Computed values

According to PET-OMAD-S (machine-learned potential), a hafnium atom occupying a molybdenum lattice site (next to 2 Mo and 6 V) in V3Mo4 (R-3) (1 out of 16) has a ΔE_sub of 0.5 eV.